crystal & symmetry & case & functional & remark & result \\
\hline
K2NaFeO3 & Cmme & N substituting for O (next to 1 Fe), 1 in 12 & GGA-PBEsol & doubtful & calculated largest gap near E_F 0.338 eV \\
Zr₂ZnAl & Amm2 & - & GGA-PBEsol & - & heat of formation -0.35 eV atom⁻¹ \\